First-principles data

| Compound | Space group | System | lab value | Method | Remark | Computed VBM–CBM gap [eV] |
|---|---|---|---|---|---|---|
| tetragonal PdMo₂V₃ | P4/mmm | - | - | PBEsol | - | 0.0 |
| CsCoS2 | Immm | -3.6% uniaxial strain along [001], other dimensions held | - | HSE06 | doubtful | 1.0 |
| tetragonal Au₂TaMg | P4/mmm | at the lattice parameters of MgTaIr₂ | - | mBEEF | - | 0.0 |
| monoclinic SnLi₂MgSSe₃ | Cm | - | - | HSE06 | - | 2.6 |
| tetragonal AlCoMn₂ | P4mm | - | - | r2SCAN | - | 0.0 |
| tetragonal InTi₂YC | P4/mmm | - | - | rev-vdW-DF2 | - | 0.0 |
| Mg2Cd3S5 | R3m | +1.5% biaxial strain in the (0001) plane, other dimensions held | - | HSE06 | - | 2.6 |
| tetragonal In₃AgAs₂Te₂ | P-4m2 | - | - | optB86b-vdW | - | 0.0 |
| tetragonal MgNa₂GeSe₄ | I-4 | at 1 GPa | - | PBEsol | doubtful: it relaxed to a cell whose proportions differ from the given one's by over 8% | 1.8 |
| LaZn2Sb | P4/mmm | - | - | HSE12s | - | 0.0 |
| cubic TaFeF₆ | Fm-3m | - | - | TM | - | 0.0 |
| rhombohedral Al₅InP₆ | R3 | - | - | revM11 | - | 7.0 |
| stannite-type HgCu₂GeS₄ | - | +1.12% [001]/[110] shear strain | unstrained HgCu2GeS4 (high-temperature orthorhombic, Pmn21): band gap 1.6 eV | PBEsol | - | 0.0 |
| rhombohedral CsSbI₆ | R-3m | - | - | MGGAC | - | 0.0 |
| monoclinic Mg₄CdS₂Te₃ | Cm | - | - | r2SCAN+rVV10 | - | 2.1 |
| trigonal NbHfLaO₆ | P-31c | (0001) biaxial strain, ε = -1% | - | HSE06 | - | 5.4 |
| tetragonal CrTa₅ | P4/mmm | - | - | LDA | - | 0.0 |
| orthorhombic Al₃In₂P₄As | Imm2 | - | - | HSE06 | - | 2.1 |
| rhombohedral Cd₅S₃Se₂ | R3m | - | - | HSE06 | - | 1.6 |
| trigonal SbSeBr | P3m1 | at the lattice parameters of SbSeCl | unstrained SbSeBr (Pnma): band gap 1.92 eV (single crystal, photoconductivity spectrum) | PBE0 | - | 1.6 |
| Sc2InGaN4 | P3m1 | +1.6% uniaxial strain along [0001], other dimensions held | - | DD-r2SCANH | - | 2.6 |
| SNF | P-421c | at 2 GPa | - | rVV10 | - | 3.0 |
| trigonal GaBNP | P3m1 | (10-10) biaxial strain, ε = -4.5% | - | HSE06 | - | 1.4 |
| rhombohedral Sn₂GeSi | R3m | - | - | r2SCANh | - | 0.5 |